First-principles data

Calculations on Pt_Si in B27 titanium monosilicide (1 in every 16 substituted) with HSE06 yield a DOS within ~0.4 eV of EF of 0.361 states/eV per atom.
With PBEsol, we obtain for Zn_Pd in AuPdRhZr (space group #47) (1 in every 8 substituted) a DOS within ~0.4 eV of EF of 0.567 states/eV per atom.
Calculations on La_Ba in Rh3BaGe2 (space group #191) (1 in every 6 substituted) with vdW-DF3-opt1 yield a DOS within ~0.4 eV of EF of 0.357 states/eV per atom.
Calculations on a neutral O interstitial in Ti4MoSi3 (space group Cmmm) (32-atom cell) with SCAN+rVV10 yield a DOS within ~0.4 eV of EF of 0.703 states/eV per atom.
Calculations on Al8Cu3Ru (space group #221) with r2SCAN+SOC yield a DOS within ~0.4 eV of EF of 0.400 states/eV per atom.
With LDA, we obtain for Ga4PBi2Sb (space group #111) a DOS within ~0.4 eV of EF of 0.080 states/eV per atom and a mixing enthalpy with respect to P-43m Ga4PBi3 and P-43m Ga4PSb3 of 4.653 meV/atom.
Calculations on Ti_Zr (q = 0) in Ti3ZrN (space group #221) (35-site supercell) with r²SCAN yield a DOS within ~0.4 eV of EF of 0.933 states/eV per atom.
With optB86b-vdW, we obtain for PtSrRa2O6 (space group #225) a DOS within ~0.4 eV of EF of 0.666 states/eV per atom.
Calculations on Au4MgBa2Ge3 (space group #21) with r2SCAN+SOC yield a DOS within ~0.4 eV of EF of 0.416 states/eV per atom.
Calculations on AlGaHf4N2 (space group #187) with r2SCAN-L yield a DOS within ~0.4 eV of EF of 0.326 states/eV per atom.
With r²SCAN, we obtain for Cd_Mg in Y3Mg2Ca (space group #123) (1 in every 8 substituted) a DOS within ~0.4 eV of EF of 1.068 states/eV per atom.
Calculations on 1T-NbS2 (space group P-3m1) with PBEsol yield a DOS within ~0.4 eV of EF of 0.523 states/eV per atom.
Calculations on a 2D sheet of TaHfS2Se2 with r²SCAN yield a DOS within ~0.4 eV of EF of 0.360 states/eV per atom.
Calculations on P substituting for Te (next to 1 Cu and 2 Pd) in PdCuTe4 (space group P2/m) (1 in 32) with r²SCAN yield a DOS within ~0.4 eV of EF of 0.486 states/eV per atom.
With r2SCAN+D3(BJ)-ATM, we obtain for Al2Rh2Ge (space group #164) a DOS within ~0.4 eV of EF of 0.388 states/eV per atom.
With HSE06, we obtain for Sn_i (q = 0) in Sn6Ge9Si (space group #8) (32-site supercell) a DOS within ~0.4 eV of EF of 0.082 states/eV per atom.